Calculated properties

FeRu2V5 (space group I4/mmm, no. 139) by SevenNet-0 (machine-learned potential) -> ΔEf -0.27 eV atom⁻¹
Ag3Sn, (100) film, about 9 Å thick ({11-20} on the underlying hexagonal axes), with Pd for the outermost Ag by DFT-r2SCAN -> calculated band gap 0.00 eV